Calculated properties

crystal	case	functional	remark	flat-lying to heaped or upright conversion energy [eV]
Pt_5 cluster on the clean TiC(100) surface	non-reacted adsorption configuration	PBEsol	the same calculation in r2SCAN+rVV10 missed its lab check; a larger cell may hold a lower, longer shape	-0.51